GGA-PBEsol gives an interstitial H atom (H_{i}) in titanium disilicide (TiSi2) (Cmcm) (remark: not checked against measurements) a ΔE_f relative to the most stable H site (Si-rich limit set by E_f = 0 for a native defect) of 0.44 eV.
RPBE gives the H-vacancy pair (H_{i}–V_{Ti}) in titanium trialuminide (Al3Ti) (I4/mmm) (D0_22 structure) (remark: not checked against measurements) a ΔE_f relative to the most stable H site (Al-rich limit set by E_f = 0 for a native defect) of 0.45 eV, a ΔE_f relative to the most stable H site (Ti-rich limit set by E_f = 0 for a native defect) of 2.25 eV and a formation energy above that of the most favorable H site, for chemical potentials at the middle of their allowed range of 1.35 eV.